DFT results

InLuBa2O5 (Cm) by SevenNet-l3i5+D3(BJ) (machine-learned potential) => arithmetic mean of the Voigt and Reuss shear moduli 37.20 GPa, E_Hill 95.70 GPa, max. Γ phonon freq. (computed cell) 583.6 cm⁻¹, mixing energy relative to Ba2Lu2O5 and Ba2In2O5 in the C2/m structure -3.730 meV atom⁻¹, Voigt-Reuss-Hill Poisson ratio ν_VRH 0.286, longitudinal sound velocity v_l (polycrystalline) 4.290 km s⁻¹
Ga6Pd3NiCa (P-6m2) by r²SCAN => density of states N(E) averaged over approximately E_F ± 0.4 eV 0.338 states/eV per atom, elastic constant C11 142.3 GPa, elastic constant C12 96.28 GPa, elastic constant C13 99.68 GPa, elastic constant C33 149.7 GPa, elastic constant C44 45.20 GPa
TaNiGe (Pnma) by r²SCAN+rVV10 => heat of formation -0.47 eV/atom
Cs2ZnSnTe4 (I-42m), (100) surface, 4.5 Å film by PET-MAD-S 1.6 (machine-learned potential) => surface formation energy 0.21 J m⁻²
Al2Fe5 (R-3m), neutral C interstitial, 28-atom host supercell by r²SCAN => density of states N(E) averaged over approximately E_F ± 0.4 eV 0.506 states/eV per atom, spin polarization ratio near the Fermi energy -28.25 %, net spin magnetic moment per cell 46.86 μ_B, largest atomic spin magnetic moment 2.736 μ_B
BC8 Si, substitutional Bi atom, with 1.56% bismuth by r²SCAN => calculated HOMO-LUMO gap 0.000 eV
half-Heusler RhZrSb by GAM => longitudinal sound velocity v_l (polycrystalline) 5.033 km s⁻¹, transverse acoustic velocity v_T in polycrystalline form 2.770 km s⁻¹, elastic Debye temperature θ_D 332.6 K
MgBa8 (I4/mmm), neutral Ba vacancy defect (next to 13 Ba and 1 Mg), 27-atom host supercell by r²SCAN => mean outward NN displacement Δr around the defect -0.025 Å, largest atomic shift in the host crystal 0.242 Å